DFT results

N on O's site in amorphous InGaZnO4 of low density (5.53 g/cm³), at an O site originally bonded to Ga at 1.88 Å, Zn at 1.96 Å, Zn at 2.03 Å, Zn at 2.12 Å by HISS (remark: a learned potential made the glass; not checked against measurements, and a related check on crystals missed; a single hole may be bound too weakly; one site in one model; includes a lasting rearrangement of the glass) => trap depth Ec − Et (+1/0) 0.87 eV, trap depth Ec − Et (0/-1) 1.43 eV, trap level Et − Ev (+1/0) 2.35 eV, trap level Et − Ev (0/-1) 1.79 eV